Simulation summary

r2SCAN+rVV10 predicts that a Si atom (bonded to 2 H and 2 Cl, and to 2 Cu of the surface) of intact adsorbed SiH2Cl2 on Cu(111) (clean surface) (surface concentration Γ = 1.14 nm⁻²) has a bond length Si-H of 1.68 Å, a bond length Si-Cl of 2.07 Å, a bond length Si-Cu (to the surface) of 2.30 Å and a height above the adsorbate-free surface's top heavy atom of 2.0 Å.

HSE06-D3(BJ)//r2SCAN+rVV10 gives the etch step *In + *OH + HF(g) + H2O(g) → *In-F + H2O(g) + H2O(g) (HF turning OH into H2O, with H2O as the proton's relay, with its F going to In) on amorphous InGaZnO4 with 6.9 OH per nm² (1.16 nm² cell) (remark: not checked against measurements; one patch of a glass that a learned potential made; the surface is metastable, as it has a lower form) a co-adsorption energy of both molecules before reaction (negative if bound) of -1.71 eV, a reaction energy (from the separated reactants to the separated products) of -0.45 eV, a reaction energy (from the separated reactants to the adsorbed products, before desorption) of -1.63 eV and a desorption energy of both gaseous products of 1.18 eV.